crystal & case & method & remark & result \\
\hline
amorphous In-Ga-Zn oxide (In:Ga:Zn = 1:3:6) & Zn atom (bonded to 4 O at 1.90 to 2.10 Å), defect-free, quenched sample 8 & r2SCAN with semicore states & such values missed their lab check; a learned potential made the glass & nuclear quadrupole coupling constant C_Q of ⁶⁷Zn -21.3 MHz \\
distorted cubic TaN(100) without adsorbates & surface N atom (bonded to 4 Ta, and to Ga of the adsorbate; 0.2 Å above the adsorbate-free surface's top heavy atom) beside intact adsorbed GaEt3, adsorbed at a surface density of 0.65 × 10¹⁴ per cm² & r2SCAN on r2SCAN+rVV10 geometries & the thin slab distorts; the surface is metastable, as it has a lower form & ground-state QTAIM charge of N -1.64 e; Q$_{Bader}$ of N (final state, incl. core-hole charge) -1.40 e \\